Simulation summary

## amorphous phase of As2Se3, one Ar atom, single-cell bottleneck, center-to-nearest-atom distance 2.15 Å in the pristine glass, closest approach 3.10 Å between Ar and Se
r²SCAN+rVV10 results
remark: not checked against measurements; a learned potential made the glass; one of the path's saddles is unconfirmed, so the barrier may be too low; a lower path may be missing; the top is approximate, as no saddle converged
ZPE correction to the permeation barrier: 0.02 eV